First-principles data

Q: What does r2SCAN+U shifted to the HSE06 gap give for RbCeSn₂Cl₈ (C2/m, No. 12)?
A: The direct optical absorption onset E_onset at 1 μm⁻¹ is 5.28 eV, the computed energy difference ΔE (absorption onset minus band gap) is 0.98 eV, the direct optical absorption onset E_onset at 10 μm⁻¹ is 6.17 eV, the direct absorption coefficient at 589 nm is 0.00 per μm and the η_max of an ideal 0.5 μm thick solar cell (direct transitions only) is 0.0 %.

Task: estimate the r2SCAN result for LaNi₂Cu (R3̄m, No. 166).
Answer: DOS at E_F 0.63 per eV per atom

Q: What does HSE06 give for Aurivillius-phase SrBi₂Ta₂O₉ (Cmc2₁, No. 36)?
A: The computed bandgap energy is 3.8 eV.
In the lab, it shows a band gap of 3.94 eV (photoconductivity).

Q: What does r2SCAN give for PdPt₅Sn₂ (Pbam, No. 55)?
A: The bare Drude plasma energy is 2.11 eV, the minimum Drude plasma frequency over polarization directions is 1.95 eV, the lowest plasmon energy ħω_pl is 19.78 eV, the total solar absorptance of an opaque surface is 41 %, the visible light transmittance of a 10 nm film is 11 % and the spectral width of the indefinite-permittivity range is 0.00 eV.

Task: estimate the r2SCAN result for Au10Ga2Bi (P-1).
Answer: DOS at E_F 0.31 per eV per atom

Q: What does HSE06 give for CsHg(SO₄)₂ (P3̄, No. 147)?
A: The computed band gap in one spin channel is 5.23 eV.

Task: estimate the r2SCAN+U result for Rb₂NaPuBr₅ (Cmc2₁, No. 36).
Answer: magnetisation μ_0M 0.22 T

Q: What does r2SCAN give for NdNi₂Bi₂ (P4/nmm, No. 129)?
A: The volumetric mass density is 10.5 g/cm³.